Computed values

## dichlorodioxomolybdenum(VI) (Fmm2, #42), (100) face
r2SCAN+rVV10 results
IE (semilocal DFT): 8.23 eV
semi-local DFT electron affinity (EA): 5.75 eV

## ordered Zr0.5Ti0.5Ni (Amm2, #38)
r2SCAN meta-GGA results
shear modulus μ: 31 GPa
modulus of elasticity in tension: 86 GPa

## NaAcTe2 (R-3m, #166)
G0W0@r2SCAN results
bandgap calculated with G0W0: 2.77 eV

## TaIr7 (P4/mmm)
r2SCAN meta-GGA results
ΔHf: -0.36 eV/atom

## HfSn3O8 (Pmmm, #47)
r2SCAN meta-GGA results
shear modulus μ: 101 GPa
modulus of elasticity in tension: 260 GPa

## Lu3TiO6 (Ia-3)
r2SCAN+U results
ρ: 8.44 g cm⁻³
formation energy ΔEcp relative to the most competing phases: 13 meV/atom

## Y2CdF8 (P2_1/c, #14)
DD-r2SCANH with spin-orbit coupling results
Eg^dir − Eg (DD-r2SCANH): 0.00 eV

## ordered AlSb0.5As0.5 (P-4m2, #115)
HSE06 with spin-orbit coupling results
calculated band-gap energy: 1.49 eV

## Ba2CdSeO6(210) surface (Fm-3m, #225)
r2SCAN meta-GGA results
specific surface energy: 0.99 J m-2

## LaInTi2Sb2O12 (P312, #149)
r2SCAN meta-GGA results
ΔHf: -2.53 eV/atom

## Ba2Sr3V3O13 (P-1, #2)
r2SCAN+U results
ΔHf: -3.00 eV/atom

## KBe6I13 (R-3, #148)
HSE06 hybrid DFT results
calculated band-gap energy: 3.55 eV

## NaMg2AlTe4 (Pc, #7)
r2SCAN+rVV10 results
bulk modulus K: 34 GPa

## PtOsP8F24(21-31) surface (R3m, #160)
r2SCAN+rVV10 results
specific surface energy: 0.12 J m-2

## Nd2CuInS5(001) surface (Pnma, #62)
r2SCAN meta-GGA results
specific surface energy: 0.80 J m-2

## Tc2MnPd3 (P-62m, #189)
r2SCAN meta-GGA results
mean atomic volume: 14.4 A^3/atom